DFT results

Formula  Case  Functional  Remark  Result
amorphous SiOCN with 11 at.% H (Si40O40N18C10H14 model)  reaction Si-O + H2S → Si-SH + H-O of one molecule with one Si-O bond, at one 1.66 Å bond picked as typical, with the attacked Si bonded to 2 O, 1 N and 1 C, and the leaving O to 2 Si at an angle of 120° to the bond, with the molecule beside it, before it reacts  r2SCAN+rVV10  the glass is a bond-switching model  Si–O distance for the scissile bond (attacked to departing atom) 1.66 Å; Si···S separation of the attacked centre and the guest molecule's S 4.24 Å; d(S_molecule–H_transferred) 1.34 Å; distance of the transferred hydrogen atom from the leaving oxygen atom 3.45 Å
borophosphosilicate glass with three B and two P to 14 Si (modelled as Si28B6P4O75)  reaction Si-O + HBr → Si-Br + H-O of one molecule with one Si-O bond, at one 1.62 Å bond picked for a low transition state, with the attacked Si bonded to 4 O, and the leaving O to 2 Si at an angle of 137° to the bond, with the molecule beside it, before it reacts  r2SCAN+rVV10  the glass is a bond-switching model  Si–O distance for the scissile bond (attacked to departing atom) 1.62 Å; Si···Br separation of the attacked centre and the guest molecule's Br 4.43 Å; d(Br_molecule–H_transferred) 1.43 Å; distance of the transferred hydrogen atom from the leaving oxygen atom 4.54 Å
P-doped silica glass (PSG, atomic P/Si = 1/8, Si32P4O74 supercell)  reaction Si-O + H2S → Si-SH + H-O of one molecule with one Si-O bond, at one 1.62 Å bond picked as typical, with the attacked Si bonded to 4 O, and the leaving O to 2 Si at an angle of 148° to the bond, in the product  r2SCAN+rVV10  the glass is a bond-switching model  Si–O distance for the scissile bond (attacked to departing atom) 3.01 Å; Si···S separation of the attacked centre and the guest molecule's S 2.12 Å; d(S_molecule–H_transferred) 2.81 Å; distance of the transferred hydrogen atom from the leaving oxygen atom 0.97 Å
densified non-crystalline SiO2  reaction Si-O + H2 → Si-H + H-O of one molecule with one Si-O bond, at one 1.65 Å bond picked for a low transition state, with the attacked Si bonded to 4 O, and the leaving O to 2 Si at an angle of 123° to the bond, with the molecule beside it, before it reacts  r2SCAN+rVV10  the glass is a bond-switching model  Si–O distance for the scissile bond (attacked to departing atom) 1.65 Å; distance between the attacked Si and the attacking H of the molecule 3.54 Å; distance between the molecule's attacking and transferred hydrogen atoms 0.74 Å; distance of the transferred hydrogen atom from the leaving oxygen atom 3.13 Å
amorphous SiOₓ with x = 1.75 (modelled as Si40O70)  reaction Si-O + HCl → Si-Cl + H-O of one molecule with one Si-O bond, at one 1.62 Å bond picked as typical, with the attacked Si bonded to 3 O and 1 Si, and the leaving O to 2 Si at an angle of 156° to the bond, in the product  r2SCAN+rVV10  the glass is a bond-switching model  Si–O distance for the scissile bond (attacked to departing atom) 3.11 Å; Si···Cl separation of the attacked centre and the guest molecule's Cl 2.06 Å; d(Cl_molecule–H_transferred) 2.75 Å; distance of the transferred hydrogen atom from the leaving oxygen atom 0.97 Å
amorphous Hf2Si2O5N2  reaction Si-O + NH3 → Si-NH2 + H-O of one molecule with one Si-O bond, at one 1.61 Å bond picked for a low transition state, with the attacked Si bonded to 3 O and 1 N, and the leaving O to 1 Si and 1 Hf at an angle of 166° to the bond, with the molecule beside it, before it reacts  r2SCAN+rVV10  a learned potential made the glass; other bonds change too  Si–O distance for the scissile bond (attacked to departing atom) 1.61 Å; Si···N separation of the attacked centre and the guest molecule's N 3.50 Å; d(N_molecule–H_transferred) 1.02 Å; distance of the transferred hydrogen atom from the leaving oxygen atom 2.58 Å
a-La2Si2O7  reaction Si-O + H2 → Si-H + H-O of one molecule with one Si-O bond, at one 1.61 Å bond picked as typical, with the attacked Si bonded to 4 O, and the leaving O to 1 Si and 2 La at angles of 95° and 139° to the bond, with the molecule beside it, before it reacts  r2SCAN+rVV10  a learned potential made the glass  Si–O distance for the scissile bond (attacked to departing atom) 1.60 Å; distance between the attacked Si and the attacking H of the molecule 3.24 Å; distance between the molecule's attacking and transferred hydrogen atoms 0.75 Å; distance of the transferred hydrogen atom from the leaving oxygen atom 2.93 Å
borosilicate glass with four B to 15 Si (modelled as Si30B8O72)  reaction Si-O + HCl → Si-Cl + H-O of one molecule with one Si-O bond, at one 1.62 Å bond picked as typical, with the attacked Si bonded to 4 O, and the leaving O to 2 Si at an angle of 130° to the bond, in the product  r2SCAN+rVV10  the glass is a bond-switching model  Si–O distance for the scissile bond (attacked to departing atom) 3.55 Å; Si···Cl separation of the attacked centre and the guest molecule's Cl 2.00 Å; d(Cl_molecule–H_transferred) 2.82 Å; distance of the transferred hydrogen atom from the leaving oxygen atom 0.97 Å
SiCO glass without hydrogen (carbon content 9 at.%, represented by Si42C10O64)  reaction Si-O + H2S → Si-SH + H-O of one molecule with one Si-O bond, at one 1.63 Å bond picked as typical, with the attacked Si bonded to 4 O, and the leaving O to 2 Si at an angle of 134° to the bond, with the molecule beside it, before it reacts  r2SCAN+rVV10  the glass is a bond-switching model  Si–O distance for the scissile bond (attacked to departing atom) 1.63 Å; Si···S separation of the attacked centre and the guest molecule's S 4.48 Å; d(S_molecule–H_transferred) 1.34 Å; distance of the transferred hydrogen atom from the leaving oxygen atom 5.49 Å
a-TiSi2O6  reaction Si-O + H2O → Si-OH + H-O of one molecule with one Si-O bond, at one 1.64 Å bond picked for a low product, with the attacked Si bonded to 4 O, and the leaving O to 1 Si and 1 Ti at an angle of 140° to the bond, with the molecule beside it, before it reacts  r2SCAN+rVV10  a learned potential made the glass; other bonds change too  Si–O distance for the scissile bond (attacked to departing atom) 1.65 Å; Si···O separation of the attacked centre and the guest molecule's O 4.93 Å; d(O_molecule–H_transferred) 0.99 Å; distance of the transferred hydrogen atom from the leaving oxygen atom 4.83 Å
organosilicate glass (SiCOH) with one methyl group to three Si (modelled as Si30C10O55H30)  reaction Si-O + CH3OH → Si-OCH3 + H-O of one molecule with one Si-O bond, at one 1.63 Å bond picked for a low product, with the attacked Si bonded to 3 O and 1 C, and the leaving O to 2 Si at an angle of 151° to the bond, in the product  r2SCAN+rVV10  the glass is a bond-switching model  Si–O distance for the scissile bond (attacked to departing atom) 3.83 Å; Si···O separation of the attacked centre and the guest molecule's O 1.65 Å; d(O_molecule–H_transferred) 1.78 Å; distance of the transferred hydrogen atom from the leaving oxygen atom 0.98 Å